K2Mg2SbAs (space group Imma); GGA-PBEsol (remark: doubtful); direction-averaged optical dielectric constant 7.357; directionally averaged long-wavelength refractive index 2.712
trigonal Hf<sub>2</sub>SeS<sub>3</sub> (space group P-3m1); PBE+D3(BJ) (remark: doubtful); direction-averaged optical dielectric constant 10.00; directionally averaged long-wavelength refractive index 3.162
orthorhombic Al<sub>3</sub>AsSb<sub>2</sub> (space group Imm2); LDA (remark: doubtful); direction-averaged optical dielectric constant 11.33
cubic AlGa<sub>3</sub>N<sub>4</sub> (space group P-43m); GGA-PBE; direction-averaged optical dielectric constant 5.603
monoclinic zirconium tetrachloride (space group P2/c); PBE+D3(BJ); direction-averaged optical dielectric constant 3.372; directionally averaged long-wavelength refractive index 1.836
monoclinic CaMg<sub>3</sub>Cl<sub>8</sub> (space group C2/m); PBE+D3(BJ); direction-averaged optical dielectric constant 2.868; directionally averaged long-wavelength refractive index 1.694
trigonal Pb<sub>3</sub>HfZrTiO<sub>9</sub> (space group P3m1); GGA-PBEsol; direction-averaged optical dielectric constant 6.605; directionally averaged long-wavelength refractive index 2.570; signed birefringence (n<sub>ε</sub> − n<sub>ω</sub>) -0.078
monoclinic Mg<sub>2</sub>CdZn<sub>3</sub>O<sub>6</sub> (space group Cm); GGA-PBEsol (remark: doubtful); direction-averaged optical dielectric constant 4.438; directionally averaged long-wavelength refractive index 2.107
MgAl<sub>2</sub>Se<sub>4</sub> spinel; GGA-PBEsol; direction-averaged optical dielectric constant 7.001; directionally averaged long-wavelength refractive index 2.646; signed birefringence (n<sub>ε</sub> − n<sub>ω</sub>) 0.000
tetragonal Ga<sub>4</sub>P<sub>2</sub>SbAs (space group I-4); GGA-PBEsol (remark: doubtful); direction-averaged optical dielectric constant 13.48; directionally averaged long-wavelength refractive index 3.671
monoclinic Li<sub>3</sub>AlGa<sub>2</sub>O<sub>6</sub> (space group C2/m); GGA-PBEsol; direction-averaged optical dielectric constant 4.217
tetragonal Cs<sub>3</sub>TlSn<sub>2</sub>Cl<sub>12</sub> (space group P-4m2); GGA-PBEsol; direction-averaged optical dielectric constant 3.204; directionally averaged long-wavelength refractive index 1.790
phase III sodium sulfate; GGA-PBEsol; direction-averaged optical dielectric constant 2.303; directionally averaged long-wavelength refractive index 1.518 [measured: Na2SO4 (thenardite): refractive index 1.477 (single crystal, at 589 nm, optically anisotropic)]
wurtzite boron arsenide; AM05 (remark: doubtful); direction-averaged optical dielectric constant 9.623; directionally averaged long-wavelength refractive index 3.102 [measured: BAs (zincblende, F-43m): refractive index 3.29 (298 K)]
tetragonal actinium oxybromide (space group P4/nmm); GGA-PBEsol; direction-averaged optical dielectric constant 4.564; directionally averaged long-wavelength refractive index 2.136; signed birefringence (n<sub>ε</sub> − n<sub>ω</sub>) -0.029
orthorhombic Si<sub>2</sub>P<sub>2</sub>O (space group Cmc2<sub>1</sub>); GGA-PBE; direction-averaged optical dielectric constant 7.379